When Na3AuP2 (space group C2/c) (no spin) is calculated with GGA-PBE, the crystal density is 3.84 g/cm3 and the crystal binding energy relative to isolated atoms is 2.56 eV atom⁻¹.
When hexagonal SrRh<sub>6</sub>As<sub>4</sub> (space group P-6m2) is calculated with GGA-PBE, the crystal density is 9.38 g/cm3, the crystal binding energy relative to isolated atoms is 4.96 eV atom⁻¹ and the total DOS at the Fermi energy is 0.51 per eV per atom.
We ran rev-vdW-DF2 on tetragonal copper(II) bromide (space group I-4) and found that its crystal density is 4.26 g/cm3. When CuBr2 (phase not stated) is measured, the density is 4.71 g/cm³ (monoclinic crystals).
When hexagonal rubidium bromide (space group P6<sub>3</sub>/mmc) is calculated with r2SCAN+rVV10, the crystal density is 3.42 g/cm3, the decomposition energy (negative if stable) is 28 meV/atom and the crystal binding energy relative to isolated atoms is 3.11 eV atom⁻¹. Experimentally, RbBr (Fm-3m) has a density of 3.35 g/cm³ (single crystal, 300 K). Experimentally, RbBr (NaCl structure, Fm-3m) has a cohesive energy of 3.12 eV per atom.
When orthorhombic Zr<sub>3</sub>Rh<sub>2</sub>PtSn<sub>3</sub> (space group Imm2) is calculated with r²SCAN, the crystal density is 8.91 g/cm3, the decomposition energy (negative if stable) is 36 meV/atom, the crystal binding energy relative to isolated atoms is 5.73 eV atom⁻¹ and the total DOS at the Fermi energy is 1.28 per eV per atom.
When tetragonal SrPd<sub>2</sub>As<sub>2</sub> (space group I4/mmm) is calculated with r²SCAN, the crystal density is 7.52 g/cm3, the decomposition energy (negative if stable) is 1 meV/atom, the crystal binding energy relative to isolated atoms is 3.99 eV atom⁻¹ and the total DOS at the Fermi energy is 0.37 per eV per atom.
When rhombohedral RbLuF<sub>4</sub> (space group R-3m) is calculated with GGA-PBEsol, the crystal density is 5.72 g/cm3.
We ran r²SCAN on Nb2Mo2Fe3 (space group P6/mmm) and found that its crystal density is 8.96 g/cm3, its decomposition energy (negative if stable) is 83 meV/atom, its crystal binding energy relative to isolated atoms is 5.44 eV atom⁻¹ and its total DOS at the Fermi energy is 0.83 per eV per atom.